Computed values

With r2SCAN+rVV10, we obtain for initially clean Pd(110) after adsorption of 9.3 Cl atoms per nm² (in-plane supercell area: 0.86 nm2) (remark: a rebuilt layer, which a real surface needn't reach; from a provisional projection; its electronic state is in doubt; r2SCAN+rVV10's magnetism here may be an artefact) a mean ICOHP of the intact back bonds to Pd before the modification (lifted surface Pd bonded to 4 Cl of the added atoms) of -1.00 eV and a mean ICOHP of the intact back bonds to Pd after the modification (lifted surface Pd bonded to 4 Cl of the added atoms) of -0.16 eV.